Computed values

When YNiAl4 (Pmma) is calculated with DFT-r2SCAN, the interband ε2 (0.5 eV) is 45, the interband ε2 (0.75 eV) is 26, the interband ε2 (1 eV) is 27, the interband ε2 (1.25 eV) is 36, the interband ε2 (1.5 eV) is 39 and the interband ε2 (2 eV) is 32.
When HfZrRu (I4mm) is calculated with DFT-r2SCAN, the interband ε2 (3 eV) is 21 and the interband ε2 (5 eV) is 9.2.
When HfPd$_5$P (P4/mmm) is calculated with DFT-r2SCAN, the interband ε2 (3 eV) is 16 and the interband ε2 (5 eV) is 9.9.
We ran DFT-r2SCAN on FeCoSi (P-62m) and found that its interband ε2 (0.5 eV) is 30, its interband ε2 (0.75 eV) is 34, its interband ε2 (1 eV) is 45, its interband ε2 (1.25 eV) is 47, its interband ε2 (1.5 eV) is 34 and its interband ε2 (2 eV) is 22.
We ran DFT-r2SCAN on ZrPt$_7$Si$_2$ (I4/mmm) and found that its interband ε2 (0.5 eV) is 19, its interband ε2 (0.75 eV) is 27, its interband ε2 (1 eV) is 28, its interband ε2 (1.25 eV) is 19, its interband ε2 (1.5 eV) is 21 and its interband ε2 (2 eV) is 31.
When IrAl$_2$ (Cmcm) is calculated with DFT-r2SCAN, the interband ε2 (3 eV) is 11 and the interband ε2 (5 eV) is 12.
When MgAg$_6$Zn$_{12}$ (R-3m) is calculated with DFT-r2SCAN, the interband ε2 (3 eV) is 11 and the interband ε2 (5 eV) is 2.5.
We ran DFT-r2SCAN on Co$_5$Ni$_3$ (Cmmm) and found that its interband ε2 (0.5 eV) is 66, its interband ε2 (0.75 eV) is 46, its interband ε2 (1 eV) is 35, its interband ε2 (1.25 eV) is 28, its interband ε2 (1.5 eV) is 24 and its interband ε2 (2 eV) is 20.
When MgAg$_6$Au (P4/mmm) is calculated with DFT-r2SCAN, the interband ε2 (0.5 eV) is 106, the interband ε2 (0.75 eV) is 34, the interband ε2 (1 eV) is 14, the interband ε2 (1.25 eV) is 7.1, the interband ε2 (1.5 eV) is 4.2 and the interband ε2 (2 eV) is 2.1.
When Y$_6$GeS$_5$ (C2/m) is calculated with DFT-r2SCAN, the interband ε2 (3 eV) is 4.9 and the interband ε2 (5 eV) is 4.4.
We ran DFT-r2SCAN on Sc$_2$Pt$_9$Sb (P4/mmm) and found that its interband ε2 (0.5 eV) is 25, its interband ε2 (0.75 eV) is 39, its interband ε2 (1 eV) is 39, its interband ε2 (1.25 eV) is 33, its interband ε2 (1.5 eV) is 32 and its interband ε2 (2 eV) is 29.
When V$_4$GeC$_2$S (P-6m2) is calculated with DFT-r2SCAN, the interband ε2 (3 eV) is 11 and the interband ε2 (5 eV) is 15.
When Pd5Ga3 (Cmmm) is calculated with DFT-r2SCAN, the interband ε2 (3 eV) is 10 and the interband ε2 (5 eV) is 7.2.
We ran DFT-r2SCAN on AcNiSbH (P3m1) and found that its interband ε2 (3 eV) is 10 and its interband ε2 (5 eV) is 8.2.
When CeMo2Si2C (P4/mmm) is calculated with DFT-r2SCAN, the interband ε2 (3 eV) is 16 and the interband ε2 (5 eV) is 10.
We ran DFT-r2SCAN on HfMoMn$_4$ (F-43m) and found that its interband ε2 (0.5 eV) is 63, its interband ε2 (0.75 eV) is 48, its interband ε2 (1 eV) is 39, its interband ε2 (1.25 eV) is 38, its interband ε2 (1.5 eV) is 31 and its interband ε2 (2 eV) is 26.
When SrCa$_2$Zn$_2$Ga$_2$ (R-3m) is calculated with DFT-r2SCAN, the interband ε2 (3 eV) is 9.7 and the interband ε2 (5 eV) is 4.9.
When CaIn5Al (P4/mmm) is calculated with DFT-r2SCAN, the interband ε2 (3 eV) is 12 and the interband ε2 (5 eV) is 2.8.
We ran DFT-r2SCAN on Rh$_2$Cu$_3$Zn$_3$ (Pmmm) and found that its interband ε2 (3 eV) is 14 and its interband ε2 (5 eV) is 7.4.
When Hg2TeSe (P-4m2) is calculated with r²SCAN+rVV10, the interband ε2 (3 eV) is 7.7 and the interband ε2 (5 eV) is 8.6.
We ran DFT-r2SCAN on La2YSnC (P4/mmm) and found that its interband ε2 (0.5 eV) is 6.2, its interband ε2 (0.75 eV) is 17, its interband ε2 (1 eV) is 24, its interband ε2 (1.25 eV) is 19, its interband ε2 (1.5 eV) is 13 and its interband ε2 (2 eV) is 14.
When Mg2AgGa (P4/mmm) is calculated with DFT-r2SCAN, the interband ε2 (3 eV) is 7.6 and the interband ε2 (5 eV) is 1.8.
When YPt$_4$Ag (F-43m) is calculated with DFT-r2SCAN, the interband ε2 (0.5 eV) is 44, the interband ε2 (0.75 eV) is 41, the interband ε2 (1 eV) is 43, the interband ε2 (1.25 eV) is 38, the interband ε2 (1.5 eV) is 29 and the interband ε2 (2 eV) is 19.
When Ca$_3$Ir$_2$Cu$_2$Si$_4$ (Immm) is calculated with DFT-r2SCAN, the interband ε2 (0.5 eV) is 23, the interband ε2 (0.75 eV) is 24, the interband ε2 (1 eV) is 26, the interband ε2 (1.25 eV) is 32, the interband ε2 (1.5 eV) is 22 and the interband ε2 (2 eV) is 14.
When Mg5In4 (P63/mcm) is calculated with DFT-r2SCAN, the interband ε2 (0.5 eV) is 186, the interband ε2 (0.75 eV) is 92, the interband ε2 (1 eV) is 67, the interband ε2 (1.25 eV) is 44, the interband ε2 (1.5 eV) is 29 and the interband ε2 (2 eV) is 14.
We ran DFT-r2SCAN on Sc$_2$SnSe (Pmmn) and found that its interband ε2 (0.5 eV) is 29, its interband ε2 (0.75 eV) is 24, its interband ε2 (1 eV) is 22, its interband ε2 (1.25 eV) is 20, its interband ε2 (1.5 eV) is 19 and its interband ε2 (2 eV) is 16.
When ScCuB$_4$ (Pbam) is calculated with DFT-r2SCAN, the interband ε2 (3 eV) is 11 and the interband ε2 (5 eV) is 8.2.
When YPt$_7$P$_2$ (I4/mmm) is calculated with DFT-r2SCAN, the interband ε2 (3 eV) is 17 and the interband ε2 (5 eV) is 9.7.
When Ba$_4$Pt$_2$Au (I-42d) is calculated with DFT-r2SCAN, the interband ε2 (3 eV) is 6.1 and the interband ε2 (5 eV) is 5.1.
We ran DFT-r2SCAN on Li7Ba2 (R-3m) and found that its interband ε2 (0.5 eV) is 100, its interband ε2 (0.75 eV) is 43, its interband ε2 (1 eV) is 22, its interband ε2 (1.25 eV) is 12, its interband ε2 (1.5 eV) is 8.0 and its interband ε2 (2 eV) is 3.5.
We ran DFT-r2SCAN on V3Ru5 (Pbam) and found that its interband ε2 (0.5 eV) is 65, its interband ε2 (0.75 eV) is 50, its interband ε2 (1 eV) is 51, its interband ε2 (1.25 eV) is 51, its interband ε2 (1.5 eV) is 53 and its interband ε2 (2 eV) is 52.
We ran DFT-r2SCAN on ZrCu$_2$Al$_2$ (I4/mmm) and found that its interband ε2 (0.5 eV) is 44, its interband ε2 (0.75 eV) is 40, its interband ε2 (1 eV) is 28, its interband ε2 (1.25 eV) is 18, its interband ε2 (1.5 eV) is 16 and its interband ε2 (2 eV) is 21.